Simulation summary

bare Ru(0001), band of the symmetric Ru-O stretch of O bonded to C and three Ru (mixed with the motion of the slab's own bonds; skeletal bend at Ru bonded to O and 9 Ru; one mode per cell) at the reacting site before the step OMe* → O* + CH3* (earlier: OMe is adsorbed alone), 1.0 nm² cell by r²SCAN+rVV10 => mean length of the stretching bonds 2.148 Å, Cartesian force constant between the bond's two atoms (along the bond) 5.2 eV/Å², share of the named motion in the band 59 %
θ-CuAl₂(001) slab with one Sc atom substituted at the Cu site 1.0 Å below its Al-terminated surface, Sc moves off-site on relaxation by r²SCAN+rVV10 on rescaled rev-vdW-DF2 geometries (remark: the same calculation in rev-vdW-DF2 missed its lab check on pure metals; a whole plane shifted sideways, so it may depend on the slab's size; reference state: in this small cell a structure with slid planes lies lower) => segregation energy (from the like site 3.5 Å deep, negative if this site is favored) -1.25 eV
Hf(NMe2)4 adsorbed on bare diamond(100), with symmetric dimers (2×1), coverage 0.99 per nm², intact by r²SCAN+rVV10 (remark: partly dissociated, with a bond stretched by over 18%; at best metastable, as a reacted form is lower in r2SCAN+rVV10) => shortest bond from adsorbate Hf to surface C 2.35 Å, shortest bond from adsorbate N to surface C 1.50 Å, largest change in Hf-N bond length on adsorption 0.518 Å, largest change in C-N bond length on adsorption 0.029 Å, largest change in C-H bond length on adsorption -0.010 Å
the reaction HCOOH* → HCOO* + H* on Rh(111) precovered with 1.9 (EtCp) per nm², 1.57 nm² cell by r²SCAN+rVV10//rev-vdW-DF2 (remark: the same calculation in rev-vdW-DF2 missed its lab check on clean surfaces' barriers; the slab's lower magnetic state isn't used; the clean surface's cell may differ in width) => energy of the transition state less that on the clean surface, both relative to the gas -0.16 eV
O_i near the o-Hf₀.₅Zr₀.₅O₂(100)/a-SiO₂ interface, 0.4 Å into the orthorhombic Hf0.5Zr0.5O2 from interface 1, bonded to 1 Hf + 2 O at charge +2, bonded to 1 Hf + 1 Si + 1 Zr at charge -2 by r2SCAN (remark: one site in one model; the defect moves or rebonds away from this site; its depth differs with its charge; the same calculation in HSE06 missed its lab check) => transition level above valence band of orthorhombic Hf0.5Zr0.5O2 (+1/0) 0.45 eV
gas-phase silylation reaction SiF₄ + SiHCl₃ → SiCl₃SiF₃ + HF by PW6B95-D3(BJ)//ωB97X-D3(BJ) (remark: not checked against measurements) => activation enthalpy at 298 K (from separated reactants, singlet path) 302.6 kJ/mol
amorphous InGaO_x (In/Ga = 1/5), Ga atom (neighbours O at 1.85, 1.87 and 1.89 Å; H at 1.56 Å; nearest metal Ga at 3.05 Å; 1.56 Å from the defect) at an O vacancy holding one H (charge -1; as H on metal; the missing O was bonded to 1 In and 2 Ga; nearest metals Ga at 1.7 Å, In at 1.8 Å, Ga at 2.2 Å, Ga at 3.2 Å and Ga at 3.3 Å) by HSE06 on r²SCAN geometries (remark: such values missed their lab check; a learned potential made the glass; metals trap two of the electrons, and in HSE06 such forms are almost never as stable as charge +1) => quadrupole coupling C_Q of ⁷¹Ga -22.8 MHz, field-gradient asymmetry η 0.29
amorphous Ga-Zn oxide (Ga:Zn = 1:2), Ga atom (bonded to 4 O; 3.12 Å from the defect) at an O vacancy (charge +2; the missing O was bonded to 1 Ga and 3 Zn; nearest metals Zn at 2.1 Å, Ga at 2.3 Å, Zn at 2.5 Å, Zn at 2.7 Å and Zn at 2.9 Å) by HSE06 on r²SCAN geometries (remark: such values missed their lab check; a learned potential made the glass; includes a lasting rearrangement of the glass) => quadrupole coupling C_Q of ⁷¹Ga 15.8 MHz
polar Pca2_1 Hf₀.₅Zr₀.₅O₂(001) slab between the Ti faces of two TiN(111) electrodes shorted together, 8 cation planes thick, ordered alloy, rock-salt TiN strained to fit the film, single domain, polarization counted from cubic fluorite, with Ge in place of all the outermost cations at its top interface, polarized toward the top interface by LDA on r²SCAN+rVV10 geometries (remark: not checked against measurements; an interface reacted) => out-of-plane electric field in the film (negative if it opposes the polarization) 4.0 MV/cm
amorphous In-Ga-Zn oxide (In:Ga:Zn = 2:1:3), O atom (bonded to 1 In, 1 Ga and 2 Zn; 2.46 Å from the defect) at an O vacancy with one H 2.6 Å away (charge -1; as H on metal; the missing O was bonded to 3 In and 1 Zn; the metals nearest to the vacant site are In at 1.8 Å, Zn at 2.3 Å, In at 2.3 Å, In at 2.6 Å and Zn at 2.8 Å) by r2SCAN (remark: not checked against measurements; a learned potential made the glass; it may ionize in a larger cell; metals trap two of the electrons, and in HSE06 such forms are almost never as stable as charge +1; without the cell's charged background, about 0.2 eV higher per unit of positive charge; with the core hole its sign may differ) => initial-state O 1s binding-energy shift (relative to its element's mean in the defect-free film) 0.36 eV, initial-state O 1s binding-energy shift (relative to the same atom without the defect) -0.28 eV
amorphous InZnO_x (In/Zn = 1/2), O atom (bonded to 1 In and 3 Zn at 1.96 to 2.13 Å), pristine, quenched model 6 by LAK on r²SCAN geometries (remark: such values missed their lab check; a learned potential made the glass) => quadrupole coupling C_Q of ¹⁷O 3.41 MHz
c-Si (Fd-3m) containing 1.5×10²¹ Mg atoms per cm³ on lattice sites (3.12 at.%), periodic neutral impurities, r2SCAN lattice of the undoped host, spin-orbit coupling neglected by TASK on r²SCAN geometries (remark: not checked against measurements; its carriers are neither clearly free nor bound; the valence band edge is ill-defined) => shift on doping of the lowest level into which the valence band edge splits -0.725 eV, spectral weight of the lowest level into which the valence band edge splits 29 %, shift on doping of the second-lowest level into which the valence band edge splits 0.540 eV, spectral weight of the second-lowest level into which the valence band edge splits 68 %
aluminium arsenide, C(As)–Vac(As), charge 0, Cs symmetry, local vibrational mode: the 3rd highest of 11 found about its light atoms, mainly a stretch of Al-C by RPBE at r²SCAN's lattice (remark: the defect has a further local mode, which wasn't calculated) => harmonic wavenumber (64-site cell, one k-point) 571 cm-1
zircon (ZrSiO₄), La(Zr)–Hᵢ, lowest formation energy configuration for each q by r2SCAN (remark: the pair may not be bound; not checked against measurements) => lowest principal value of the elastic dipole (positive if it expands the crystal) (charge -2, Fermi level at the valence band top) 25.9 eV, middle principal value of the elastic dipole (positive if it expands the crystal) (charge -2, Fermi level at the valence band top) 28.7 eV, highest principal value of the elastic dipole (positive if it expands the crystal) (charge -2, Fermi level at the valence band top) 33.5 eV
heavily doped InSb (F-43m) with 6.25% substitution of In by Mg ([Mg] = 9.0×10²⁰ cm⁻³), ordered neutral dopants, r2SCAN+rVV10 lattice parameters of the pristine host, spin-orbit coupling neglected by LAK on r²SCAN geometries (remark: the same calculation in HSE06 missed its lab check) => calculated change in the band gap on doping (between the host-like band edges) 0.128 eV
monoclinic zirconium(IV) oxide, Li(Zr), charge -2, spin 1/2, about C1 symmetry, nucleus: O with 2 Zr at 2.17 to 2.23 Å and 1 Li at 2.18 Å, with the most spin by r²SCAN on HSE06 geometries (remark: this charge is never the stable one; in a test radical the isotropic part was over 25% off the all-electron value) => isotropic ¹⁷O hyperfine coupling a -91.0 MHz, axial ¹⁷O hyperfine coupling b (A∥ = a + 2b) -123 MHz
amorphous InGaO_x (In/Ga = 1/2), O atom (bonded to 2 In and 2 Ga; to 2 In and 1 Ga without the defect; 2.49 Å from the defect) at interstitial H (charge -1; as H on metal; nearest metals Ga at 1.7 Å, In at 1.9 Å, Ga at 3.0 Å, Ga at 3.3 Å and In at 3.3 Å) by LAK on r²SCAN geometries (remark: such values missed their lab check; a learned potential made the glass; usually not the lowest form at this charge) => quadrupole coupling C_Q of ¹⁷O 4.38 MHz
amorphous In-Ga-Zn oxide (In:Ga:Zn = 4:1:1), In atom (bonded to 6 O; 3.98 Å from the defect) at interstitial H (charge -1; as H on metal; nearest metals Ga at 1.6 Å, Zn at 1.8 Å, In at 2.5 Å, Zn at 2.7 Å and Ga at 3.1 Å) by HSE06 on r²SCAN geometries (remark: such values missed their lab check, which had only other elements; a learned potential made the glass; usually not the lowest form at this charge; includes a lasting rearrangement of the glass) => quadrupole coupling C_Q of ¹¹⁵In 174 MHz
am-InGaZnO₄, In atom (with a share of the trapped electrons; neighbours O at 2.16, 2.24, 2.25 and 2.54 Å; nearest metal In at 2.90 Å; 1.76 Å from the defect) at an O vacancy holding one H (charge -1; as H on metal; the missing O was bonded to 2 In and 1 Zn; nearest metals In at 1.8 Å, In at 1.9 Å, Zn at 2.2 Å, Ga at 2.8 Å and Ga at 3.0 Å) by r²SCAN ΔSCF (remark: not checked against measurements; a learned potential made the glass; the structure isn't a minimum in HSE06; it may ionize in a larger cell; metals trap two of the electrons, and in HSE06 such forms are almost never as stable as charge +1; without the cell's charged background, about 0.2 eV higher per unit of positive charge) => core-level In 3d binding-energy shift (relative to its element's mean in the defect-free film) -0.34 eV
Ta₃N₅ in non-crystalline form, reaction Ta-N + NH3 → Ta-NH2 + H-N of one molecule with one Ta-N bond, for cleavage of one 1.97 Å bond selected for a low transition-state energy, where the attacked Ta has 5 N neighbors and the departing N has 3 Ta neighbors, with angles of 100° and 135° to the bond at that N by r²SCAN+rVV10 (remark: this method missed its lab check on reaction energies; a learned potential made the glass; other bonds change too; the search is unsure in glasses with a metal; the attacked bond doesn't fully break) => free energy of reaction (each gas at 1 bar, 25 °C) 0.35 eV, free energy of reaction (each gas at 1 bar, 400 °C) 1.01 eV, free energy of reaction (each gas at 1 bar, 900 °C) 1.86 eV
Sr-doped rock-salt CaO (1 Sr replacing Ca in 16 formula units), stress-free, space group Im-3m, pseudocubic axes a ≤ b ≤ c, single domain at 0 K and fixed strain by r²SCAN+rVV10 with PBEsol's Born charges and ε∞ (remark: this method missed its lab check) => mean static permittivity 14.8, static permittivity along a 14.8, static permittivity along b 14.8, static permittivity along c 14.8
antipolar orthorhombic (Pbca) Hf0.5Zr0.5O2 with La on 12.5% of the cation sites and Mo on 6.25% of the cation sites, stress-free, one quasi-random Hf13Zr13La4Mo2O64 cell by r²SCAN+rVV10 => volume per cation site 34.74 Å³
binding of C₅H₇O₂⁻ to [Cu(C₅H₇O₂)(H₂O)] in water to give [Cu(C₅H₇O₂)₂]⁻ and H₂O, ligand, in any protonation state: acetylacetonate by r²SCAN-D4/SMD//B3LYP-D4 with no outer waters (remark: the same calculation in ωB97M-V/SMD missed its lab check; the method's mean absolute error on like measurements is 10.1 log units) => log10 of the binding constant at 25 °C 7.6
Mo(110)/a-Al₂O₃/Mo(110) stack with 6.2 extra O atoms per nm², O atom (bonded to 2 Al at 1.72 to 1.86 Å and 1 La at 2.29 Å; bonded to the added La; 3.5 Å into the amorphous Al2O3 from the electrode's outer plane) at La on Al's site (2.4 Å into the amorphous Al2O3 from the electrode's outer plane) in a stack by PBEsol ΔSCF on r²SCAN geometries (remark: atoms' shifts narrowly missed their lab check; one small model of the interface; the stack has a lower, rebuilt form; the oxide's binding energies are probably too high) => core-level O 1s binding energy (from the Fermi level, calibrated to one measured line) 530.82 eV